Calculated properties

solid V(C8H11)2 (C8H11 has SMILES CC1(C)C=C[CH-]C=C1), molecular crystal, space group P21/c, 4 formula units per primitive cell
functional: rev-vdW-DF2
mean bond length ⟨d(V–C)⟩: 2.194 Å
nearest H–H distance between neighbouring molecules: 2.17 Å
nearest C–C distance between neighbouring molecules: 3.31 Å
minimum intermolecular C–H distance: 2.86 Å